Simulation summary

GFN1-xTB (tight binding) run on 1T-TiS2 (#164), Sn dopant on a Ti site, 1/9 substitution (remark: doubtful: it relaxed to a cell whose proportions differ from the given one's by over 8%) finished: calculated gap between filled and empty levels = 0.000 eV
SCAN+rVV10 run on TiHf3S4Se4 (#164), Br dopant on a S site (site 2 of 2), 1/12 substitution finished: calculated gap between filled and empty levels = 0.000 eV
HSE06 run on perovskite UNaO3, N dopant on an O site (4-fold site), 1/24 substitution finished: calculated gap between filled and empty levels = 0.225 eV, net spin moment of the cell = 7 μB, largest spin moment on one atom = 0.870 μB
HSE06 run on InGa3PAs3 (R3m), Cd substituting for In, 1 in 4 finished: calculated gap between filled and empty levels = 0.000 eV
AM05 run on Al3In5As6Sb2 (#1), neutral Sb on the In site (site 5 of 5), simulation box of 32 atoms finished: calculated gap between filled and empty levels = 0.000 eV
r2SCANh run on BaB2VO6 (R-3), Al substituting for B, 1 in 8 finished: calculated gap between filled and empty levels = 1.757 eV, net spin moment of the cell = 4 μB, largest spin moment on one atom = 0.902 μB
WC run on Sc4Cu4Hf4AsS15 (Pm) finished: calculated gap between filled and empty levels = 0.000 eV
r2SCAN run on SnGe4Si7 (#156), neutral Si vacancy (site 2 of 7), simulation box of 36 atoms (remark: doubtful: the moment doesn't fit the electron count, so bands are partly filled on this k-mesh) finished: calculated gap between filled and empty levels = 0.000 eV
PBEsol run on Cr5Ba5O14 (#164), F dopant on an O site (2-fold site), 1/14 substitution (remark: not the ground state) finished: calculated gap between filled and empty levels = 0.000 eV
HSE06 run on FeLiSiO4 (#7), neutral O vacancy (site 2 of 4), simulation box of 28 atoms finished: calculated gap between filled and empty levels = 2.015 eV, net spin moment of the cell = 20 μB, largest spin moment on one atom = 4.011 μB
r2SCAN+D3(BJ) run on Zr3PTe14 (P1), close pair finished: calculated gap between filled and empty levels = 0.000 eV
PBEsol run on Pb4SSe3 (#123), neutral Se on the Pb site (next to 4 S and 2 Se), simulation box of 32 atoms finished: calculated gap between filled and empty levels = 0.000 eV